| Crystal | Space group | System | Theory | Remark | Result |
|---|---|---|---|---|---|
| Mg2AuIn | Pmm2 | biaxially strained by -1% in the (010) plane | GGA-PBE | - | N(E) within ~0.2 eV of EF 0.320 states/eV per atom; Fermi velocity averaged over the Fermi surface 9.929 10⁵ m/s; mean in-plane stress (negative in compression) -0.758 GPa |
| ordered Sr0.5Ca0.5RuO3 | Amm2 | under uniaxial strain of +1.6% in the [001] direction, other dimensions fixed | AM05 | - | N(E) within ~0.2 eV of EF 0.696 states/eV per atom |
| AgInV2O6 | P4/mmm | pressure: 4 GPa | GGA-PBEsol | - | N(E) within ~0.2 eV of EF 0.390 states/eV per atom; spin polarization around the Fermi energy -5.11 % |
| SrCaFeNbO6 | F-43m | at 20 GPa | revTPSS | - | N(E) within ~0.2 eV of EF 0.346 states/eV per atom; spin polarization around the Fermi energy -100 %; largest atomic spin magnetic moment 0.908 μ_B |
| PtAgCuAl | Pmmm | +1% biaxial strain in the (001) plane | SCAN | - | N(E) within ~0.2 eV of EF 0.347 states/eV per atom; Fermi velocity averaged over the Fermi surface 7.381 10⁵ m/s |
| NbSnS4 | P2/m | - | PBE+D3(BJ) | - | N(E) within ~0.2 eV of EF 0.444 states/eV per atom |
| ordered Ga0.25Al0.75Sb | Pmm2 | - | GGA-PBEsol | - | N(E) within ~0.2 eV of EF 0.614 states/eV per atom |
| SrYCo4C4 | F222 | -2% biaxial strain in the (001) plane | GGA-PBE | - | N(E) within ~0.2 eV of EF 0.697 states/eV per atom |
| YSi2 | P6/mmm | - | rSCAN | - | N(E) within ~0.2 eV of EF 0.570 states/eV per atom; Fermi velocity averaged over the Fermi surface 7.233 10⁵ m/s |
| beta-Ti | - | - | GGA-PBEsol | - | N(E) within ~0.2 eV of EF 2.143 states/eV per atom; Fermi velocity averaged over the Fermi surface 3.135 10⁵ m/s |
| Fe2Co7Ni | P3m1 | - | GGA-PBEsol | - | N(E) within ~0.2 eV of EF 1.023 states/eV per atom; spin polarization around the Fermi energy -57.01 %; largest atomic spin magnetic moment 2.348 μ_B |
| W2MoCrN4 | P-3m1 | under uniaxial strain of -3% in the [0001] direction, other dimensions fixed | vdW-DF-cx | doubtful: the average over energy may be far from the value at the Fermi level itself, and can even change the other way | N(E) within ~0.2 eV of EF 0.438 states/eV per atom |
| ZrSnTe4 | P2/m | +1% uniaxial strain parallel to [001] | PBE+D3(BJ) | - | N(E) within ~0.2 eV of EF 0.468 states/eV per atom; strain energy 0.400 meV/atom; tension-positive uniaxial stress 0.463 GPa |
| HfTiVN3 | P3m1 | +1.6% equibiaxial strain in (11-20), other strain components zero | GGA-PBE | doubtful | N(E) within ~0.2 eV of EF 0.536 states/eV per atom; strain energy 9.931 meV/atom; mean in-plane stress (negative in compression) 9.495 GPa |
| δ-TaN | Fm-3m | - | GGA-PBEsol | - | N(E) within ~0.2 eV of EF 0.410 states/eV per atom |
| PtAuPd2Zn4 | Pmmm | - | GGA-PBE | - | N(E) within ~0.2 eV of EF 0.275 states/eV per atom |